When the ZrMo<sub>3</sub>B<sub>2</sub>C<sub>2</sub>(113) surface (Amm2) is calculated with r²SCAN, the surface energy is 2.50 J/m2.